First-principles data

| Compound | Space group | Case | Method | Remark | Result |
|---|---|---|---|---|---|
| CuCd2InS4 | I-42m, no. 121 | (100)-oriented surface, thickness t = 5.6 Å | r2SCAN | - | mean distance to the nearest neighbour 2.386 Å; distance between the film's outermost nuclei 5.527 Å; shortest distance between two atoms 2.141 Å |
| TaPt | Cmcm, no. 63 | (110)-oriented surface, thickness t = 5.4 Å | r2SCAN | - | mean distance to the nearest neighbour 2.622 Å; distance between the film's outermost nuclei 4.174 Å; shortest distance between two atoms 2.576 Å |
| KSmS2 | R-3m | (11-20) surface, 6.2 Å film | PBEsol | - | mean distance to the nearest neighbour 2.796 Å; distance between the film's outermost nuclei 4.266 Å; shortest distance between two atoms 2.654 Å |
| Sr3Au2Ge2 | - | thin film exposing the (001) face, slab thickness of about 14 Å, indexed in the ordered cell, Sr atoms nearest the surface replaced with Na | PBEsol | - | mean distance to the nearest neighbour 2.793 Å; height between the outermost atoms 12.37 Å; distance from a replaced site to the nearest atom of the rest of the film 3.017 Å |
| Co2PdNi | P-6m2, no. 187 | (11-20)-oriented surface, thickness t = 6.4 Å | r2SCAN | - | mean distance to the nearest neighbour 2.404 Å; distance between the film's outermost nuclei 5.539 Å; shortest distance between two atoms 2.332 Å |
| Ca5Zn4Ga | P4/mmm, no. 123 | (101)-oriented surface, thickness t = 14.2 Å | r2SCAN | - | mean distance to the nearest neighbour 2.963 Å; distance between the film's outermost nuclei 13.49 Å; shortest distance between two atoms 2.544 Å |
| InMnI3 | - | thin film exposing the (110) face, slab thickness of about 8 Å, indexed in the ordered cell, I atoms nearest the surface replaced with Br | PBEsol | - | mean distance to the nearest neighbour 2.683 Å; height between the outermost atoms 6.693 Å; distance from a replaced site to the nearest atom of the rest of the film 2.372 Å |
| ZrCo4Ge6 | I-42m, no. 121 | (100)-oriented surface, thickness t = 9.2 Å | r2SCAN | - | mean distance to the nearest neighbour 2.334 Å; distance between the film's outermost nuclei 8.252 Å; shortest distance between two atoms 2.242 Å |
| V2GeO6 | C2/m, no. 12 | (100)-oriented surface, thickness t = 20.6 Å | r2SCAN | - | mean distance to the nearest neighbour 1.837 Å; distance between the film's outermost nuclei 20.10 Å; shortest distance between two atoms 1.774 Å |
| Co2Pd3Ni | P3m1, no. 156 | (11-20)-oriented surface, thickness t = 3.9 Å | r2SCAN | - | mean distance to the nearest neighbour 2.441 Å; distance between the film's outermost nuclei 2.749 Å; shortest distance between two atoms 2.245 Å |
| Mn2ZrWO8 | Cmmm, no. 65 | (010)-oriented surface, thickness t = 3.5 Å | HSE06 | not the ground state | mean distance to the nearest neighbour 1.900 Å; distance between the film's outermost nuclei 2.528 Å; shortest distance between two atoms 1.864 Å |
| Mg6RhBi2 | P-62m, no. 189 | (10-10)-oriented surface, thickness t = 21.1 Å | r2SCAN | - | mean distance to the nearest neighbour 2.788 Å; distance between the film's outermost nuclei 18.95 Å; shortest distance between two atoms 2.605 Å |
| Nb2W2Mo3 | C2/m | (100) surface, 9.9 Å film | r2SCAN | - | mean distance to the nearest neighbour 2.685 Å; distance between the film's outermost nuclei 8.953 Å; shortest distance between two atoms 2.638 Å |
| TaMn2S6 | C2/m, no. 12 | two-dimensional crystal, 2-layer | r2SCAN+rVV10 | - | mean distance to the nearest neighbour 2.346 Å; height between the outermost atoms 8.754 Å; mean spacing of the layers 5.807 Å |
| Mn2Co4Ga2C | - | thin film exposing the (101) face, slab thickness of about 8 Å, indexed in the ordered cell, Co atoms nearest the surface replaced with Ni | PBEsol | - | mean distance to the nearest neighbour 2.025 Å; height between the outermost atoms 6.872 Å; distance from a replaced site to the nearest atom of the rest of the film 1.882 Å |
| MgBe2P2 | P-3m1, no. 164 | (11-20)-oriented surface, thickness t = 12.7 Å | HSE06 | - | mean distance to the nearest neighbour 2.252 Å; distance between the film's outermost nuclei 11.10 Å; shortest distance between two atoms 2.107 Å |
| MoZn3 | Pm-3m | (111) surface, 8.8 Å film | r2SCAN | - | mean distance to the nearest neighbour 2.617 Å; distance between the film's outermost nuclei 6.870 Å; shortest distance between two atoms 2.577 Å |
| SrAu6Si | R-3m, no. 166 | (10-10)-oriented surface, thickness t = 9.7 Å | r2SCAN | - | mean distance to the nearest neighbour 2.574 Å; distance between the film's outermost nuclei 8.634 Å; shortest distance between two atoms 2.419 Å |
| FePt3Ga | C2/c, no. 15 | (010)-oriented surface, thickness t = 21.7 Å | r2SCAN | - | mean distance to the nearest neighbour 2.600 Å; distance between the film's outermost nuclei 20.42 Å; shortest distance between two atoms 2.544 Å |
| ScVO3 | Pnma, no. 62 | (001)-oriented surface, thickness t = 5.0 Å | r2SCAN | - | mean distance to the nearest neighbour 1.941 Å; distance between the film's outermost nuclei 3.970 Å; shortest distance between two atoms 1.849 Å |
| AuInSn | F-43m | (110) surface, 9.3 Å film | r2SCAN | - | mean distance to the nearest neighbour 2.819 Å; distance between the film's outermost nuclei 7.355 Å; shortest distance between two atoms 2.757 Å |
| CdInPSe | R3m, no. 160 | (11-20)-oriented surface, thickness t = 8.4 Å | HSE06 | - | mean distance to the nearest neighbour 2.538 Å; distance between the film's outermost nuclei 6.821 Å; shortest distance between two atoms 2.487 Å |
| Ag2SiTe3 | Imm2, no. 44 | (010)-oriented surface, thickness t = 6.5 Å | r2SCAN | - | mean distance to the nearest neighbour 2.589 Å; distance between the film's outermost nuclei 4.403 Å; shortest distance between two atoms 2.476 Å |
| Y3ZnGa3Ge2 | P-62m, no. 189 | (10-10)-oriented surface, thickness t = 12.2 Å | r2SCAN | - | mean distance to the nearest neighbour 2.709 Å; distance between the film's outermost nuclei 10.78 Å; shortest distance between two atoms 2.567 Å |